Computed values

* Cu2Co (No. 164): EAM (force field) G_Hill 55.79 GPa, Young's modulus (Voigt–Reuss–Hill average) 146.9 GPa, elastic constant C11 235.7 GPa, elastic constant C12 97.31 GPa, elastic constant C13 72.17 GPa, elastic constant C33 244.9 GPa
* AlCuRu2 (No. 31): PET-OMat-S (machine-learned potential) G_Hill 57.44 GPa, Young's modulus (Voigt–Reuss–Hill average) 157.7 GPa